DFT results

Compound & Symmetry & Functional & Result \\
\hline
Y2Ni2O5 & P42/m & PET-MAD-S 1.6 (machine-learned potential) & elastic constant C44 47.89 GPa; highest zone-centre vibration of the computed cell 644.3 cm⁻¹; Poisson's ratio (Hill average) 0.318; longitudinal speed of sound in a polycrystal 6.554 km/s; transverse speed of sound in a polycrystal 3.389 km/s; elastic Debye temperature 501.8 K \\
Cr-Co-Pt compound CrCoPt$_{2}$ & P4/mmm & PET-OMat-S (machine-learned potential) & elastic constant C44 139.2 GPa; Poisson's ratio (Hill average) 0.237; longitudinal speed of sound in a polycrystal 4.566 km/s; transverse speed of sound in a polycrystal 2.680 km/s; elastic Debye temperature 369.4 K \\